Computed values

r²SCAN gives As on Si's site next to interstitial F in alpha-quartz SiO2 in P3221 (charge 0) (remark: such values missed their lab check) an oxygen 1s initial-state core-level shift (CLS) in binding energy with respect to the pristine crystal, for the one atom with the lower value among 2 inequivalent types 1.9 Å from the center of the defect of 0.66 eV, an oxygen 1s initial-state chemical shift in binding energy, referenced to the perfect lattice and averaged over the 2 atoms in the higher-valued of 2 distinct sets lying 1.9 Å from the centre of the defect of 0.72 eV, an initial-state O 1s core-level binding energy shift relative to the pristine crystal for an atom 2.6 Å from the defect center of 0.22 eV, an initial-state Si 2p core-level binding energy shift relative to the pristine crystal for an atom 2.8 Å from the defect center of 0.24 eV, an initial-state Si 2p core-level binding energy shift relative to the pristine crystal for an atom 2.9 Å from the defect center of 0.20 eV and an initial-state O 1s core-level binding energy shift relative to the pristine crystal for an atom 3.1 Å from the defect center of 0.06 eV.
r²SCAN predicts that a defect pair of H at an interstitial site and an Y-for-Hf substitution in m-hafnium oxide (net charge 0 e) (remark: such values missed their lab check) has an initial-state O 1s core-level binding energy shift relative to the pristine crystal for an atom 3.1 Å from the defect center of -0.01 eV, an initial-state O 1s core-level binding energy shift relative to the pristine crystal for an atom 3.2 Å from the defect center of 0.14 eV, an initial-state O 1s core-level binding energy shift relative to the pristine crystal for an atom 3.3 Å from the defect center of -0.21 eV, an initial-state O 1s core-level binding energy shift relative to the pristine crystal for an atom 3.5 Å from the defect center of -0.11 eV, an initial-state O 1s core-level binding energy shift relative to the pristine crystal for an atom 3.6 Å from the defect center of -0.02 eV and an initial-state O 1s core-level binding energy shift relative to the pristine crystal for an atom 4.6 Å from the defect center of 0.17 eV.
r²SCAN gives a defect pair of H at an interstitial site and a N-for-O substitution in monoclinic zirconia (O site (3 × Zr, 2.05–2.16 Å), q = 0) (remark: such values missed their lab check) an initial-state O 1s core-level binding energy shift relative to the pristine crystal for an atom 2.4 Å from the defect center of -0.02 eV, an oxygen 1s initial-state core-level shift (CLS) in binding energy with respect to the pristine crystal, for the one atom with the lower value among 2 inequivalent types 2.6 Å from the center of the defect of -0.10 eV, an initial-state O 1s core-level binding energy shift relative to the pristine crystal for an atom 2.6 Å from the defect center (higher value of 2 inequivalent site types at that distance) of 0.00 eV, an initial-state chemical shift of the O 1s binding energy with respect to the defect-free host, averaged over 2 atoms located 2.7 Å from the center of the defect of -0.06 eV, an initial-state O 1s core-level binding energy shift relative to the pristine crystal for an atom 2.9 Å from the defect center of -0.02 eV and an initial-state O 1s core-level binding energy shift relative to the pristine crystal for an atom 3.0 Å from the defect center of 0.02 eV.
r²SCAN predicts that N on O's site next to Sn on In's site in InGaZnO4 in P2/m (Ga and Zn ordered in rows, charge 0, on the O site with 1 Ga at 1.94 Å and 3 In at 2.21 to 2.23 Å and the In site with 6 O at 2.17 to 2.23 Å) (remark: such values missed their lab check) has an initial-state O 1s core-level binding energy shift relative to the pristine crystal for an atom 4.8 Å from the defect center of -0.23 eV.